Within r2SCAN meta-GGA, Ti16C5N3 [Cm] is found to have an elastic constant C11 of 295 GPa, an elastic constant C12 of 119 GPa, an elastic constant C13 of 83.9 GPa, an elastic constant C22 of 303 GPa, an elastic constant C23 of 81.7 GPa and an elastic constant C33 of 325 GPa. Within r2SCAN meta-GGA, rhombohedral Bi₃ScO₆ [R3̄] is found to have an elastic constant C11 of 120 GPa, an elastic constant C12 of 45.4 GPa, an elastic constant C13 of 54.0 GPa, an elastic constant C33 of 118 GPa, an elastic constant C44 of 37.0 GPa and an elastic constant C14 of -2.6 GPa.